Computed values

crystal  case  theory  remark  ⁶⁷Zn quadrupolar coupling constant C_Q [MHz]  electric-field-gradient (EFG) asymmetry η
low-density amorphous structure of InGaZnO₄ at 5.53 grams per cubic centimetre  Zn atom (bonded to 4 O; 3.97 Å from the defect) at an O vacancy (charge +2; the missing O was bonded to 1 In, 1 Ga and 2 Zn; nearest metals Ga at 2.4 Å, In at 2.5 Å, Zn at 2.5 Å, Zn at 2.8 Å and Ga at 3.2 Å)  r2SCAN  such values missed their lab check; a learned potential made the glass; the sign means little, as η is near 1  16.2  0.91